Task: estimate the PET-MAD-S 1.6 (machine-learned potential) result for BaHfSe3 [Amm2, No. 38] (remark: doubtful: the cell is unstable against strain in DFT).
Answer: bulk modulus 65 GPa

Q: What does PET-OMat-S+D3(BJ) (machine-learned potential) give for Ca4BiTe2Br [Cccm, No. 66]?
A: The formation energy is -1.54 eV/atom.

Task: estimate the HSE06 result for Rb4OsO4 [C2/m, No. 12].
Answer: magnetic moment 0.22 μB/atom

Q: What does v2-sregTM give for Ti2InN [P63/mmc, No. 194] (-0.8% strain applied along the [1-100] axis)?
A: The density of states within about 0.2 eV of the Fermi level is 0.530 states/eV per atom.

Q: What does r2SCAN+D3(BJ) give for CaAs [P63/mmc, No. 194] (optimized from the NiAs prototype)?
A: The calculated band gap is 0.00 eV.

Task: estimate the r2SCAN result for LaMnGe [Pmmn, No. 59] (spiral magnetic structure, 90° turn angle) (remark: doubtful).
Answer: energy relative to the parallel start -71.01 meV per Mn atom

Task: estimate the PBEsol result for Hf4MoGa [P4/mcc].
Answer: density of states within about 0.4 eV of the Fermi level 0.932 states/eV per atom, shear modulus (Hill average) 45.42 GPa, Young's modulus (Hill average) 122.2 GPa, elastic constant C11 187.2 GPa, elastic constant C12 116.3 GPa and elastic constant C13 98.24 GPa

Q: What does r2SCAN-L give for CrCoCuIn [P4/nmm, No. 129] (remark: doubtful: it includes the strain energy of another functional's geometry)?
A: The formation energy is 0.17 eV/atom.

Q: What does r2SCAN give for Mg2In4AlZnSn4 [I222] (-1.5% biaxial strain in the (010) plane, other dimensions held)?
A: The mean in-plane stress, positive in tension is -1.818 GPa.

Q: What does PBE+U give for Ba2LaCo3O7 [P1, No. 1]?
A: The calculated gap between filled and empty bands at the mesh's k-points, which can be wider than the band gap (0 if under 0.1 eV) is 0.00 eV.

Q: What does r2SCAN give for Ag4SnBi [F-43m, No. 216]?
A: The bulk modulus is 76 GPa.

Q: What does HSE06 give for KNbO3 [Pm-3m] (+1% uniaxial strain along [001], other dimensions held)?
A: The calculated smallest direct gap is 3.524 eV, the median energy of the optical transitions is 7.155 eV, the energy relative to the unstrained cell is 1.453 meV/atom and the uniaxial stress, positive in tension is 4.127 GPa.